crystal; symmetry; system; theory; energy difference ΔE with respect to the unstrained lattice [meV per atom]; shear component of the stress tensor [GPa]
tetragonal PbAlS2F; P4/mmm, tetragonal; +4.5% [001]/[100] shear strain; GGA-PBEsol; 5.817; 2.409